{"compound": "La3RhTe2", "space_group": "I4/mmm, tetragonal", "method": "r2SCAN+SOC", "density of states within about 0.2 eV of the Fermi level [states/eV per atom]": 0.695}
{"compound": "MgCuSn2", "space_group": "Cmcm", "method": "PET-OMat-S (machine-learned potential)", "volume [Å³/atom]": 22}
{"compound": "TaCo", "space_group": "Pnma, orthorhombic", "method": "r2SCAN", "bulk modulus [GPa]": 244}
{"compound": "MnGa2Al6", "space_group": "P-62m, hexagonal", "system": "+2% strain along the [0001] axis, no transverse cell relaxation", "method": "r2SCAN", "mean distance to the nearest neighbour [Å]": 2.533, "shortest distance from Ga to its first shell of neighbours [Å]": 2.672, "longest distance from Ga to its first shell of neighbours [Å]": 2.798}
{"compound": "TlOCl", "space_group": "Pmmn, orthorhombic", "method": "CAM-B3LYP", "theoretical smallest direct gap [eV]": 4.899}
{"compound": "Hf2VC2N", "space_group": "Imm2, orthorhombic", "system": "cell parameters taken from Hf2NbC2N", "method": "PBEsol", "density of states within about 0.2 eV of the Fermi level [states/eV per atom]": 0.426}
{"compound": "Sr2RhCoN", "space_group": "P4/mmm", "method": "PBEsol", "remark": "without LO-TO splitting", "highest zone-center phonon [cm-1]": 803}
{"compound": "Pt3Pd2In", "space_group": "Fddd, orthorhombic", "system": "(001) biaxial strain, ε = -1%", "method": "r2SCAN", "remark": "doubtful", "energy relative to the unstrained cell [meV/atom]": 2.860}